BeHgS2 in Pmn21, (010) surface, 7.6 Å film | r2SCAN | IP: 5.7 eV
Bi2 O4 Sr1 in R-3m, #166, two-dimensional structure, 2-layer slab | HSE06+D3 | IP: 5.0 eV
Al2O3 (aluminum oxide) in P6_3/mmc, #194, (10-10) surface plane, 5.2 Å slab | r2SCAN | IP: 6.8 eV
As4 In5 P1(100) slab in Imm2, #44, 8.5 Å slab | HSE06 | IP: 5.4 eV
NbOBr2 (niobium oxide dibromide), indium substituting for niobium (In_Nb) in a sheet, 1 out of 8 | r2SCAN | IP: 5.8 eV
Pb3 S5 Zn2(010) slab in C2/m, #12, 8.2 Å slab | PBEsol | IP: 5.0 eV
TlTaF6 in R-3m, (11-20) surface, 3.9 Å film | MS1 | IP: 8.8 eV
Cd3 Mg1 Se3 Te1(11-20) slab in P3m1, #156, 6.5 Å slab | HISS | IP: 6.4 eV
PbSn2Te3 in Immm, (100) surface, 9.0 Å film | HSEsol+SOC | IP: 4.8 eV
BaMnP2Se8 in P-3, (10-10) surface, 15.8 Å film | PBEsol | IP: 5.5 eV
Cd1 O3 Zn2(100) slab in I-4m2, #119, 8.3 Å slab | HSE06 | IP: 6.4 eV
barite-type TlO4Cl(001) slab, 3.7 Å slab | TASK | IP: 7.6 eV
β-Ge3N4 in P63/m, (10-10) surface, 13.9 Å film | PBEsol | IP: 6.9 eV
trirutile lithium hexafluorogermanate(101) slab, 8.1 Å slab | r2SCAN | IP: 9.3 eV
Hf5 Se6 Te4 in Cm, #8, two-dimensional structure, 1L nanosheet | r²SCAN+D3(BJ) | IP: 5.0 eV
Cs4 Cu1 Rb1 Sb2(10-10) slab in R-3m, #166, 9.1 Å slab | HSE06 | IP: 1.5 eV